{"compound": "Sr2Rh", "space_group": "Fm-3m", "method": "DFT-r2SCAN", "formation energy from the elements [eV per atom]": -0.12}
{"compound": "RbKAu2C4", "space_group": "I4/mmm, tetragonal", "method": "TM", "direction-averaged hole mass m_h (harmonic mean) [m_0]": 0.727}
{"compound": "TiTaWCu", "space_group": "F-43m, cubic", "method": "DFT-HSE06", "formation energy from the elements [eV per atom]": 0.10}
{"compound": "YPdP", "space_group": "P63/mmc, hexagonal", "system": "in the LaPdP lattice", "method": "DFT-PBEsol", "lowest zone-center optical phonon frequency (negative if imaginary) [cm^-1]": 68.90}
{"compound": "Rb2Na2TiTe4", "space_group": "C222, orthorhombic", "method": "r²SCANh", "calculated E_g [eV]": 2.21}
{"compound": "BaCu2GeS3Se", "space_group": "P1, triclinic", "method": "DFT-PBEsol", "remark": "doubtful", "static dielectric constant ε_0": 12.7}
{"compound": "Cd2Be2SSe3", "space_group": "P3m1, trigonal", "method": "DFT-PBEsol", "direction-averaged hole mass m_h (harmonic mean) [m_0]": 0.364, "G_Hill [GPa]": 22.93, "VRH Young's modulus [GPa]": 61.31, "C11 [GPa]": 88.42, "C12 [GPa]": 41.84}
{"compound": "Al6P2As3Sb", "space_group": "Pmm2, orthorhombic", "method": "DFT-PBEsol", "lowest zone-center optical phonon frequency (negative if imaginary) [cm^-1]": 56.96}